Calculations on a Ga atom (bonded to 4 O; 3.63 Å from the defect) at interstitial H (charge -1; as a hydroxyl; nearest metals Zn at 2.5 Å, In at 2.5 Å, In at 2.7 Å, Zn at 2.7 Å and Zn at 2.8 Å) in a-InGaZnO₄ (cooling rate 270 K/ps) with r²SCAN (remark: such values missed their lab check; a learned potential made the glass; the structure isn't a minimum in HSE06; it may ionize in a larger cell; metals trap two of the electrons, and in HSE06 such forms are almost never as stable as charge +1; includes a lasting rearrangement of the glass) yield a quadrupole interaction constant C_Q of the ⁷¹Ga nucleus of 16.0 MHz and an EFG asymmetry parameter η of 0.50.
With r2SCAN with semicore states, we obtain for a Ga atom (bonded to 4 O at 1.82 to 1.89 Å) in amorphous ternary oxide containing gallium and zinc in a mole ratio of 1 to 2 (pristine structure from quench run 1) (remark: such values missed their lab check; a learned potential made the glass) a quadrupole interaction constant C_Q of the ⁷¹Ga nucleus of 22.9 MHz.
Calculations on a Ga atom (bonded to 5 O at 1.85 to 2.02 Å) in amorphous ternary oxide containing indium and gallium in a mole ratio of 1 to 2 (pristine structure from quench run 1) with r²SCAN (remark: such values missed their lab check; a learned potential made the glass; the sign means little, as η is near 1) yield a quadrupole interaction constant C_Q of the ⁷¹Ga nucleus of 10.5 MHz and an EFG asymmetry parameter η of 0.98.
With r²SCAN, we obtain for a Ga atom (bonded to 4 O; 3.45 Å from the defect) at interstitial H (charge -1; as H on metal; nearest metals In at 1.8 Å, In at 2.0 Å, Ga at 3.3 Å, Ga at 3.4 Å and Ga at 3.5 Å) in amorphous In-Ga oxide (In:Ga = 3:1) (remark: such values missed their lab check; a learned potential made the glass; usually not the lowest form at this charge; includes a lasting rearrangement of the glass) a quadrupole interaction constant C_Q of the ⁷¹Ga nucleus of -18.8 MHz and an EFG asymmetry parameter η of 0.60.
With r²SCAN, we obtain for a Ga atom (bonded to 4 O; 3.16 Å from the defect) at an O vacancy holding one H (charge -1; as H on metal; the missing O was bonded to 3 Ga; nearest metals Ga at 1.7 Å, Ga at 1.9 Å, Ga at 2.3 Å, Ga at 3.4 Å and Ga at 3.6 Å) in amorphous Ga2O3 (remark: such values missed their lab check; a learned potential made the glass; metals trap two of the electrons, and in HSE06 such forms are almost never as stable as charge +1; the sign means little, as η is near 1) a quadrupole interaction constant C_Q of the ⁷¹Ga nucleus of -17.2 MHz and an EFG asymmetry parameter η of 0.94.
Calculations on a Ga atom (bonded to 4 O; 2.35 Å from the defect) at an O vacancy holding two H (charge +2; as one H on metal and a hydroxyl; the missing O was bonded to 1 Ga and 3 Zn; nearest metals Zn at 1.8 Å, Zn at 1.9 Å, Zn at 2.1 Å, Ga at 2.4 Å and In at 3.4 Å) in amorphous In-Ga-Zn oxide (In:Ga:Zn = 1:2:1) with r²SCAN (remark: such values missed their lab check; a learned potential made the glass) yield a quadrupole interaction constant C_Q of the ⁷¹Ga nucleus of 12.9 MHz and an EFG asymmetry parameter η of 0.56.
With HSE06 on r2SCAN geometries, we obtain for a Ga atom (bonded to 4 O; 3.95 Å from the defect) at an O vacancy (charge +2; the missing O was bonded to 2 In and 2 Zn; nearest metals Zn at 2.3 Å, In at 2.5 Å, Zn at 2.6 Å, In at 3.1 Å and In at 3.3 Å) in amorphous oxide with a metal composition of In:Ga:Zn = 4:2:3 (remark: such values missed their lab check; a learned potential made the glass) a quadrupole interaction constant C_Q of the ⁷¹Ga nucleus of 19.2 MHz.
With HSE06 on r2SCAN geometries, we obtain for a Ga atom (bonded to 5 O; 3.94 Å from the defect) at an O vacancy holding one H (charge +1; as H on metal; the missing O was bonded to 2 In and 2 Ga; nearest metals Ga at 1.8 Å, Ga at 2.0 Å, In at 2.3 Å, In at 2.4 Å and Ga at 3.4 Å) in amorphous oxide with a metal composition of In:Ga:Zn = 4:1:1 (remark: such values missed their lab check; a learned potential made the glass) a quadrupole interaction constant C_Q of the ⁷¹Ga nucleus of 19.3 MHz.
With HSE06 on r2SCAN geometries, we obtain for a Ga atom (bonded to 4 O; to 5 O without the defect; 2.20 Å from the defect) at an O vacancy holding one H (charge -1; as H on metal; the missing O was bonded to 3 Ga and 1 Zn; nearest metals Ga at 2.0 Å, Ga at 2.2 Å, Ga at 2.4 Å, Zn at 2.4 Å and Ga at 3.0 Å) in amorphous oxide with a metal composition of In:Ga:Zn = 1:3:2 (remark: such values missed their lab check; a learned potential made the glass; it may ionize in a larger cell; metals trap two of the electrons, and in HSE06 such forms are almost never as stable as charge +1; includes a lasting rearrangement of the glass) a quadrupole interaction constant C_Q of the ⁷¹Ga nucleus of 15.8 MHz.
Calculations on a Ga atom (bonded to 4 O; 3.46 Å from the defect) at interstitial H (charge +1; as a hydroxyl; nearest metals Zn at 2.4 Å, Zn at 2.4 Å, In at 2.7 Å, In at 3.4 Å and Ga at 3.5 Å) in amorphous oxide with a metal composition of In:Ga:Zn = 2:2:1 with r²SCAN (remark: such values missed their lab check; a learned potential made the glass) yield a quadrupole interaction constant C_Q of the ⁷¹Ga nucleus of -21.3 MHz and an EFG asymmetry parameter η of 0.11.
With r²SCAN, we obtain for a Ga atom (bonded to 4 O; to 5 O without the defect; 2.75 Å from the defect) at interstitial H (charge -1; as H on metal; nearest metals In at 1.9 Å, In at 1.9 Å, Ga at 2.7 Å, Zn at 3.0 Å and Zn at 3.0 Å) in amorphous oxide with a metal composition of In:Ga:Zn = 3:1:1 (remark: such values missed their lab check; a learned potential made the glass; usually not the lowest form at this charge; includes a lasting rearrangement of the glass) a quadrupole interaction constant C_Q of the ⁷¹Ga nucleus of 22.0 MHz and an EFG asymmetry parameter η of 0.83.
Calculations on a Ga atom (bonded to 4 O at 1.85 to 1.90 Å) in amorphous In-Ga-Zn oxide (In:Ga:Zn = 1:1:2) (defect-free, quenched sample 6) with LAK on r2SCAN geometries (remark: such values missed their lab check; a learned potential made the glass) yield a quadrupole interaction constant C_Q of the ⁷¹Ga nucleus of 31.8 MHz.
With r²SCAN, we obtain for a Ga atom (bonded to 4 O; 3.88 Å from the defect) at an O vacancy holding one H (charge -1; as H on metal; the missing O was bonded to 3 Ga; nearest metals Ga at 2.1 Å, Ga at 2.2 Å, Ga at 2.3 Å, Ga at 3.1 Å and Ga at 3.7 Å) in amorphous ternary oxide containing indium and gallium in a mole ratio of 1 to 5 (remark: such values missed their lab check; a learned potential made the glass; metals trap two of the electrons, and in HSE06 such forms are almost never as stable as charge +1; includes a lasting rearrangement of the glass) a quadrupole interaction constant C_Q of the ⁷¹Ga nucleus of 11.9 MHz and an EFG asymmetry parameter η of 0.20.
Calculations on a Ga atom (with a share of the trapped electrons; neighbours O at 1.89, 1.98 and 2.07 Å; nearest metal Ga at 2.64 Å; 1.42 Å from the defect) at an O vacancy (charge 0; the missing O was bonded to 3 Ga; nearest metals Ga at 1.4 Å, Ga at 1.6 Å, Ga at 2.3 Å, Zn at 3.2 Å and Ga at 3.3 Å) in amorphous ternary oxide containing gallium and zinc in a mole ratio of 2 to 1 with HSE06 on r2SCAN geometries (remark: such values missed their lab check; a learned potential made the glass; the sign means little, as η is near 1) yield a quadrupole interaction constant C_Q of the ⁷¹Ga nucleus of -30.9 MHz and an EFG asymmetry parameter η of 0.99.
Calculations on a Ga atom (bonded to 5 O; 3.59 Å from the defect) at an O vacancy (charge 0; the missing O was bonded to 2 Ga and 1 Zn; nearest metals Ga at 1.6 Å, Ga at 1.8 Å, Zn at 2.5 Å, Ga at 3.0 Å and Ga at 3.3 Å) in amorphous ternary oxide containing gallium and zinc in a mole ratio of 5 to 1 with HSE06 on r2SCAN geometries (remark: such values missed their lab check; a learned potential made the glass) yield a quadrupole interaction constant C_Q of the ⁷¹Ga nucleus of -18.5 MHz.
With r²SCAN, we obtain for a Ga atom (bonded to 4 O; 3.00 Å from the defect) at an O vacancy holding two H (charge 0; as two H on metals; the missing O was bonded to 1 In and 2 Ga; nearest metals Ga at 1.8 Å, In at 2.1 Å, Ga at 2.9 Å, Ga at 3.0 Å and Ga at 3.3 Å) in amorphous ternary oxide containing indium and gallium in a mole ratio of 1 to 1 (remark: such values missed their lab check; a learned potential made the glass; includes a lasting rearrangement of the glass; the sign means little, as η is near 1) a quadrupole interaction constant C_Q of the ⁷¹Ga nucleus of 10.1 MHz and an EFG asymmetry parameter η of 0.93.
With LAK on r2SCAN geometries, we obtain for a Ga atom (bonded to 5 O; 3.98 Å from the defect) at an O vacancy (charge 0; the missing O was bonded to 3 In; nearest metals In at 1.3 Å, In at 1.9 Å, In at 2.5 Å, In at 3.6 Å and In at 3.6 Å) in amorphous In-Ga-Zn oxide (In:Ga:Zn = 10:1:1) (remark: such values missed their lab check; a learned potential made the glass; includes a lasting rearrangement of the glass; the sign means little, as η is near 1) a quadrupole interaction constant C_Q of the ⁷¹Ga nucleus of -12.9 MHz.